Within RPBE ΔSCF on r2SCAN+rVV10 geometries, an N atom (bonded to H, C and N; donating an H bond to O) of intact adsorbed 1,2,4-triazole on O(2×1)/Mo(110) with threefold-hollow adsorption at θ_O = 0.5 (coverage = 0.89/nm2) (remark: its lab check passed, but had no case like this) is found to have a core-level N 1s binding energy (from the Fermi level, calibrated to one measured line) of 401.06 eV.
lone Mo adatom on a suspended h-BN sheet, one layer thick, with a tetravacancy of one N and its three neighbours, its 6 edge atoms replaced by O was studied in HSE06+rVV10 on r2SCAN+rVV10 geometries (remark: the same calculation in r2SCAN+rVV10 missed its lab check), where its binding energy (at its deepest site, against the free atom, positive if bound) equals 0.33 eV and its energy relative to an adatom on the pristine sheet (at its deepest site) equals -0.10 eV.
Within RPBE, the (311) twin grain boundary of β-Sn (remark: not checked against measurements; the work of separation may be too high; the cut leaves faces that lie above the crystal's plain ones; may depend on the cell's size; the boundary is a wide layer) is found to have a work of separation of 0.50 J/m².
A C monovacancy adjacent to substitutional Mg on the Si site in 4H-SiC in P6₃mc (h site of C, k site of Si, net magnetization 1 μB in the -1 charge state and 0 μB in the -2 charge state, -1 charge state in a metastable structure) was studied in DFT (r2SCAN) (remark: such values missed their lab check), where its relaxation energy (charge -1, from the geometry of charge -2) equals 0.45 eV, its Huang Rhys factor (charge -1, from the geometry of charge -2) equals 9.2, its effective phonon energy (charge -1, along the -1/-2 configuration coordinate) equals 42 meV, its relaxation energy (charge -2, from the geometry of charge -1) equals 0.37 eV, its Huang Rhys factor (charge -2, from the geometry of charge -1) equals 7.5 and its effective phonon energy (charge -2, along the -1/-2 configuration coordinate) equals 41 meV.
Within LAK on r2SCAN geometries, an In atom (neighbours O at 2.11, 2.13, 2.14, 2.21 and 2.27 Å; nearest metal Ga at 3.29 Å; 4.88 Å from the defect) at an O vacancy (charge +1; the missing O was bonded to 4 In; nearest metals In at 1.9 Å, In at 2.3 Å, In at 2.5 Å, In at 2.7 Å and In at 3.6 Å) in amorphous In-Ga-Zn oxide (In:Ga:Zn = 2:1:1) (remark: not checked against measurements; a learned potential made the glass; the isotropic part lacks core polarization; this form is never the stable one in HSE06) is found to have an isotropic ¹¹⁵In hyperfine coupling of 58.6 MHz, a principal ¹¹⁵In hyperfine value (smallest in size) of 56.7 MHz, a principal ¹¹⁵In hyperfine value (middle in size) of 56.9 MHz and a principal ¹¹⁵In hyperfine value (largest in size) of 62.0 MHz.
Within HSE06 ΔSCF on r2SCAN geometries, a metal with a share of the trapped electrons at an O vacancy holding one H (charge -1; with two electrons trapped on metals) in non-crystalline InGaZnO₄ formed by cooling at 270 kelvin per picosecond (remark: not checked against measurements; a learned potential made the glass; most sites may ionize in a larger cell; most sites include a lasting rearrangement of the glass; most sites are probably less stable than at charge +1) is found to have a scatter (1σ) of the core-level Zn 2p binding-energy shift (over 9 sites where that is Zn) of 0.33 eV.
the gas-phase reaction BCl3 + HF → BFCl2 + HCl was studied in CCSD(T)//PBE0-D3(BJ) (remark: not checked against measurements; the barrier from the reactants' complex may be much higher), where its activation enthalpy at 298 K (one step, from separated reactants) equals 69.2 kJ/mol.
Within CCSD(T)//ωB97X-D3(BJ), PF₂⁺ formation from gas-phase PF₃ (e⁻ + PF₃ → PF₂⁺ + F + 2e⁻) (remark: not checked against measurements) is found to have a thermochemical threshold energy at 0 K of 14.46 eV.
Within CCSD(T)-corrected RPA+rSE//r2SCAN+rVV10, NH₃ on alpha-cristobalite SiO₂(101) bearing 4.9 surface Si-H bonds per nm² (molecularly adsorbed at 0.61 per nm²) (remark: not checked against measurements) is found to have an adsorption energy (negative if bound) of -0.20 eV.
An N atom (bonded to 3 H, and to Ti of the surface) of intact adsorbed NH3 on clean C54-TiSi₂(001) (coverage = 0.64/nm2) was studied in r2SCAN ΔSCF on r2SCAN+rVV10 geometries (remark: not checked against measurements; the thin slab distorts; the surface is metastable, as it has a lower form), where its core-level N 1s binding-energy shift (relative to N bonded to 3 H in gaseous NH3, after adding the adsorbate-free surface's work function) equals -0.97 eV, its initial-state part of the N 1s shift (relative to N bonded to 3 H in gaseous NH3, after adding the adsorbate-free surface's work function) equals 2.19 eV and its final-state (screening) part of the N 1s shift (relative to N bonded to 3 H in gaseous NH3, after adding the adsorbate-free surface's work function) equals -3.16 eV.
Within CCSD(T)//PBE0-D3(BJ), the gas-phase reaction [ZnH(NMe2)]2 → 2 ZnH(NMe2) (remark: not checked against measurements) is found to have a dissociation enthalpy at 298 K of 159.2 kJ/mol.
Within rev-vdW-DF2, an ordered monolayer of the thiol C6H5F9S (R-SH → RS* + H*, R = 1H,1H,2H,2H-perfluorohexyl, H* on a surface anion) on alpha-phase Al₂O₃ with a clean exposed (0001) plane (molecules packed at 2.56 per nm², 1 to a cell) (remark: this kind of calculation missed its lab check; such tilts were far too large) is found to have a tilt of the tails from the surface normal of 58 degrees.
Within ωB97M(2) with measured sublimation enthalpies and rev-vdW-DF2's formation energy of the solid, the reaction W(CH3)6(g) + 8/3 Si3H8(g) → WSi2(s) + 6 SiH3CH3(g) + 5/3 H2(g) (remark: the same calculation in ωB97M-V missed its lab check) is found to have a reaction enthalpy at 298 K of -8.24 eV.
Substitutional W on the Li site in LiNbO3-type LiTaO₃ was studied in DD-RSH-CAM (remark: spin-orbit coupling matters here, and is left out; less sure for a partly filled d or f shell; an unsure finite-size correction), where its transition level above valence band (+5/+4) equals 3.78 eV and its transition level below conduction band (+5/+4) equals 2.84 eV.
Within r2SCAN+rVV10, the reaction Ge-S + HF → Ge-F + H-S of one molecule with one Ge-S bond in amorphous GeS2 (at one 2.27 Å bond picked as typical, with the attacked Ge bonded to 4 S, and the leaving S to 2 Ge at an angle of 82° to the bond, with the molecule beside it, before it reacts) (remark: a learned potential made the glass) is found to have a distance from the attacked Ge to the leaving S of 2.29 Å, a distance from the attacked Ge to the molecule's F of 3.81 Å, a distance from the molecule's F to the transferred H of 0.96 Å and a distance from the leaving S to the transferred H of 2.03 Å.
Within LC-ωPBE, a dangling bond of Si3≡Si• type near the Si(001)/Al₂O₃ interface (0.5 Å into the Si from interface 2, the lower (001) face of Si against Al2O3, total charge 0, reaction: Si• + H2 → Si-H + H) (remark: one path at one site in one model; the released atom ends up bonded, not free; the same calculation in HSE06 missed its lab check) is found to have a forward barrier of 0.96 eV, a reverse barrier of 1.03 eV and a reaction energy (final less initial state) of -0.06 eV.
A full inhibitor layer of hexamethyldisilazane (bound by SiMe3(NHSiMe3) → Si2C6H18N* + ½ H2) on bare Ru(0001) (1.57 nm² cell, 1.9 molecules per nm²) was studied in r2SCAN+rVV10, where its mean length of the Si-Ru bonds to the surface equals 3.03 Å, its mean length of the C-Ru bonds to the surface equals 2.27 Å, its mean length of the N-Ru bonds to the surface equals 2.41 Å, its mean Bader charge of a molecule's largest adsorbed fragment equals -0.37 e and its change in the cell's dipole moment from the uninhibited surface (positive if its positive end points outward) equals 1.28 e Å.
An O atom (bonded to 1 In and 2 Ga; 1.69 Å from the defect) at interstitial H (charge +1; as a hydroxyl; nearest metals Ga at 2.4 Å, Ga at 2.5 Å, In at 2.5 Å, Ga at 2.8 Å and Ga at 2.9 Å) in amorphous In-Ga oxide (In:Ga = 1:5) was studied in LAK on r2SCAN geometries (remark: such values missed their lab check; a learned potential made the glass; the sign means little, as η is near 1), where its quadrupole coupling C_Q of ¹⁷O equals 3.58 MHz.
an isolated slab with 3 metal-atom layers built from bulk P42/nmc HfO₂ in the (001) orientation (pristine surface, fixed symmetry, indexed using lattice parameters 3.6, 3.6 and 5.2 Å) was studied in r2SCAN+rVV10 (remark: not checked against measurements; keeps its phase only while its symmetry is held), where its surface energy (mean of both faces) equals 1.72 J/m2, its energy relative to the bulk monoclinic (P21/c) phase equals 1036.0 meV per cation, its energy above the lowest structure found for this film equals 14 meV per cation and its magnitude of the difference between its faces' vacuum levels equals 0.00 eV.
Within hybrid DFT (HSE06), substitutional Cu on the In site in c-In₂O₃ (ground-state structure at each charge state q) (remark: the spin is unsure; not checked against measurements) is found to have a relaxation volume (charge +1, Fermi level at the valence band top) of -6.4 Å³ and a relaxation volume (charge +1, Fermi level at the conduction band bottom) of -0.5 Å³.
MoO(OH)Cl₂(ads) → MoOCl₂(ads) + OH(ads) on Si-terminated t-MoSi₂(112) was studied in RPBE//rev-vdW-DF2, where its activation barrier from the adsorbed reactant equals 0.04 eV.
Within r2SCAN-D4//ωB97X-D3(BJ), gas-phase CO⁺ formation via e⁻ + TiCl₄(CO) → TiCl₄ + CO⁺ + 2e⁻ (remark: not checked against measurements) is found to have a thermochemical threshold energy at 0 K of 13.86 eV.
A Ga atom (with a share of the trapped electrons; neighbours O at 1.84, 1.87 and 1.87 Å; nearest metal Ga at 2.44 Å; 1.49 Å from the defect) at an O vacancy (charge 0; the missing O was bonded to 3 Ga; nearest metals Ga at 1.5 Å, Ga at 1.6 Å, Ga at 2.2 Å, Ga at 3.4 Å and Ga at 3.7 Å) in amorphous Ga-Zn mixed oxide with a molar Ga-to-Zn ratio of 5:1 was studied in LAK ΔSCF on r2SCAN geometries (remark: not checked against measurements; a learned potential made the glass), where its core-level Ga 2p binding-energy shift (relative to its element's mean in the defect-free film) equals -0.48 eV.
Within PBE0-D3(BJ)/SMD//B3LYP-D4 with no outer waters, [Au(H₂O)₂]⁺(aq) + C₂H₈N₂(aq) ⇌ [Au(C₂H₉N₂)(OH)]⁺(aq) + H₂O (ligand, in any protonation state: ethylenediamine) (remark: the same calculation in ωB97M-V/SMD missed its lab check; the method's mean absolute error on like measurements is 8.8 log units) is found to have a log10 of the binding constant at 25 °C of 19.5.
the gas-phase dissociative electron attachment e⁻ + Ru(acac)2 → Ru(acac) + acac⁻ (acac: acetylacetonato) was studied in r2SCAN-D4//ωB97X-D3(BJ) (remark: not checked against measurements; a ground state's spin is unsure), where its thermochemical threshold energy at 0 K equals 2.04 eV.
An In atom (with a share of the trapped electrons; neighbours O at 2.09, 2.14, 2.26 and 2.62 Å; nearest metal Ga at 2.63 Å; 2.09 Å from the defect) at an O vacancy holding one H (charge -1; as H on metal; the missing O was bonded to 2 In, 1 Ga and 1 Zn; nearest metals In at 2.1 Å, Zn at 2.1 Å, Ga at 2.1 Å, In at 2.2 Å and Zn at 3.3 Å) in a-InGaZnO (In:Ga:Zn = 2:1:3) was studied in LAK on r2SCAN geometries (remark: such values missed their lab check, which had only other elements; a learned potential made the glass; metals trap two of the electrons, and in HSE06 such forms are almost never as stable as charge +1; includes a lasting rearrangement of the glass; the sign means little, as η is near 1), where its quadrupole coupling C_Q of ¹¹⁵In equals -330 MHz and its field-gradient asymmetry η equals 0.91.
nitrogen substituting for oxygen in amorphous indium gallium zinc oxide (In:Ga:Zn = 3:1:2) (4-fold O site, pre-defect In–O distances 2.10/2.18/2.21/2.27 Å) was studied in DD-PBE0 (remark: a learned potential made the glass; not checked against measurements, and a related check on crystals missed; one site in one model; includes a lasting rearrangement of the glass), where its transition level below conduction band (+1/-1) equals 1.01 eV and its transition level above valence band (+1/-1) equals 2.01 eV.
Substitutional Cd on the Al site in ordered In₀.₁₂₅Al₀.₈₇₅N in Cm (alloy with ordered site occupancy, 2a crystallographic site with 4 adjacent nitrogen atoms, 1.91 Å away on average) was studied in DD-RSH-CAM (remark: a lower state may be missing; this method missed its lab check), where its transition level above valence band (+1/0) equals 0.56 eV, its transition level below conduction band (+1/0) equals 4.67 eV, its transition level above valence band (0/-1) equals 1.44 eV and its transition level below conduction band (0/-1) equals 3.78 eV.
An O atom (bonded to 2 In and 2 Ga; 3.29 Å from the defect) at interstitial H (charge +1; as a hydroxyl; nearest metals Ga at 2.5 Å, Ga at 2.7 Å, In at 2.7 Å, In at 2.7 Å and Ga at 2.8 Å) in amorphous In-Ga oxide (In:Ga = 1:1) was studied in DFT (r2SCAN) (remark: such values missed their lab check; a learned potential made the glass; the sign means little, as η is near 1), where its quadrupole coupling C_Q of ¹⁷O equals -2.27 MHz and its field-gradient asymmetry η equals 0.95.
the reaction Mo((CH3)3CNH)((CH3)3CN)(NH)* + H* → Mo((CH3)3CN)(NH)* + (CH3)3CNH2* on Mo/N-terminated β-Mo2N(001) was studied in harmonic transition-state theory on r2SCAN+rVV10//rev-vdW-DF2 (remark: the same calculation in rev-vdW-DF2 missed its lab check on barriers; the program warned about an electronic state), where its log10 of the backward rate constant in s⁻¹ (300 °C, per site at unit coverages) equals -1.2.
Within HSE06 ΔSCF, the mean line of the regular O atoms inside the amorphous InGaZn4O7 in a stack of a-Al₂O₃/a-InGaZn₄O₇ stack (remark: one small model of the interface) is found to have a core-level O 1s binding energy (from the valence band maximum of amorphous InGaZn4O7, calibrated to one measured line) of 527.95 eV.
CH₂CCHCH(ads) → CH₂CCHC(ads) + H(ads) on the Rh(111) surface was studied in rev-vdW-DF2, where its C-H distance in the transition state (breaking bond) equals 1.58 Å, its magnitude of the transition state's imaginary frequency (rigid slab) equals 786 cm-1, its net Bader charge on the adsorbate in the transition state equals -0.47 e and its zero-point correction to the forward barrier equals -0.13 eV.